First-principles data

tetragonal Ba2ScBiN6 (P4/mmm), +0.8% [110] uniaxial strain; r²SCAN; density of states within about 0.2 eV of the Fermi energy 1.050 states/eV per atom; strain energy Es 0.132 meV atom⁻¹; σ_uniaxial (tensile > 0) 0.407 GPa
cubic RhZn7 (Fm-3m), same cell size and shape as RhPd7; SG4 (remark: doubtful); density of states within about 0.2 eV of the Fermi energy 0.339 states/eV per atom
rhombohedral AgCu2Bi4 (R-3m), at a pressure of 3 GPa; r²SCAN; density of states within about 0.2 eV of the Fermi energy 0.426 states/eV per atom
cubic Sc3Sn (Pm-3m), same cell size and shape as Ti3Sn; HSE06; density of states within about 0.2 eV of the Fermi energy 0.891 states/eV per atom; average vF 4.112 10⁵ m/s
tetragonal Pb2FeTaO6 (P4/mmm); mBEEF (remark: not the ground state); density of states within about 0.2 eV of the Fermi energy 0.106 states/eV per atom; electron spin polarization in an energy window around EF -64.19 %
Ta5Mn4Co (P4/mmm); PBEsol (remark: doubtful); density of states within about 0.2 eV of the Fermi energy 0.425 states/eV per atom; maximum atom-resolved spin moment 1.172 Bohr magnetons
tetragonal Lu3PdNi2 (P4/mmm), same cell size and shape as Sc3PdNi2; PBEsol; density of states within about 0.2 eV of the Fermi energy 0.527 states/eV per atom
Ge3Se2S (Amm2), -0.8% biaxial strain in the (001) plane; r²SCAN+rVV10; density of states within about 0.2 eV of the Fermi energy 0.071 states/eV per atom; strain energy Es 0.914 meV atom⁻¹; avg. in-plane stress (+ = tension) -0.694 GPa
tetragonal Y4LuP5 (I4/m), +3% biaxial strain in (001), no Poisson relaxation; r²SCAN; density of states within about 0.2 eV of the Fermi energy 0.059 states/eV per atom; strain energy Es 27.11 meV atom⁻¹; avg. in-plane stress (+ = tension) 6.041 GPa
trigonal Hf2Zr2CN3 (P3m1), at a pressure of 4.5 GPa; PBEsol; density of states within about 0.2 eV of the Fermi energy 0.255 states/eV per atom
orthorhombic Hf3Ta3Si4 (Amm2), +2% axial strain along [100] at fixed cross-section; PBEsol; density of states within about 0.2 eV of the Fermi energy 0.310 states/eV per atom; strain energy Es 5.064 meV atom⁻¹; σ_uniaxial (tensile > 0) 5.073 GPa
cubic Ni2CuSn (Fm-3m); AM05; density of states within about 0.2 eV of the Fermi energy 0.549 states/eV per atom; average vF 6.090 10⁵ m/s